We ran r²SCAN+rVV10 on Lu(OH)₂Cl (P2₁/m, monoclinic) (absolute temperature 300 K) and found that its percent of heat-carrying phonon scattering due to four-phonon processes is 8 and its Wigner coherence term as a percentage of total κL is 4.
We ran r2SCAN meta-GGA on Na2C2O4 (P21/c) (at 300 K) and found that its percent of heat-carrying phonon scattering due to four-phonon processes is 22 and its Wigner coherence term as a percentage of total κL is 15.